Simulation summary

Within transition-state theory on optB88-vdW//r2SCAN+rVV10, the reaction O-[C4H12NSi]* + MoOCl4 → O-MoCl4(O[C4H12NSi])* at a full inhibitor layer of bis(dimethylamino)dimethylsilane (bound by SiMe2(NMe2)2 + H* → SiC4H12N* + C2H7N; 2.1 per nm²) on amorphous SiO2 with 4.1 OH per nm² (1.45 nm² cell, gas at 10 Pa) (remark: not checked against measurements; one patch of a glass that a learned potential made; the adsorbed precursor is ionized, so this holds only at about one per cell; the product can fall back, so it assumes a further step that takes 1 s; the slab has a lower form; with estimated vibrations) is found to have a log10 of the net rate per site in s⁻¹ at 250 °C, for this reaction in the absence of competing ones of -12.5, a log10 of the net rate per site in s⁻¹ at 400 °C, for this reaction in the absence of competing ones of -12.3 and a log10 of the net rate per site in s⁻¹ at 550 °C, for this reaction in the absence of competing ones of -12.6.